Within rev-vdW-DF2, BiFeO3 (P4mm) (+3% biaxial strain in the (001) plane, other dimensions held) is found to have a maximum spin magnetic moment on a single atom of 3.719 Bohr magnetons, a ΔE vs. the undeformed cell of 17.84 meV/atom and a mean in-plane normal stress in the tension-positive convention of 7.119 GPa. Measurements on unstrained BiFeO3 (perovskite, R3c) find an ordered moment of 3.7 μB (for Fe, neutron diffraction).
Within DFT-PBEsol, Pt2PdNiSi4 (Pm) is found to have an average DOS within approximately ±0.2 eV of the Fermi level of 0.259 states/eV per atom.
CaZn3O4 (Amm2) (+1% biaxial strain in the (010) plane) was studied in DFT-r2SCAN, where its average electron effective mass equals 0.26 mₑ.
rhombohedral Ga6AlSb7 (#160) (uniaxial [0001] strain of +2.4%) was studied in DFT-PBE, where its atomic volume equals 30.5 Å3/atom.